Simulation summary

DFT (r2SCAN) run on Sr2CrGeO6 [#225] finished: mean atomic volume = 11 Å3/atom
a learned potential, on slabs that it relaxed and DFT didn't run on NaLi2In3Rh4F24 [#148] finished: average surface energy of the equilibrium crystal shape from slabs relaxed with a machine-learned potential rather than DFT = 0.71 J/m2, relative area of the predominant {hkl} family on the equilibrium crystal shape (ECS), from MLIP-optimized slabs without DFT reoptimization = 45 %, Wulff shape flatness (MLIP-relaxed slabs, no DFT relaxation) = 1.97, Wulff shape elongation (MLIP-relaxed slabs, no DFT relaxation) = 1, sphericity of the equilibrium crystal shape from slabs relaxed with a machine-learning potential rather than DFT = 0.85
r2SCAN+rVV10 run on Ca2O(O2) [#13], (100) face finished: surface formation energy = 0.6 J/m2
DFT (r2SCAN) run on Zr2C [#164] finished: mean atomic volume = 17 Å3/atom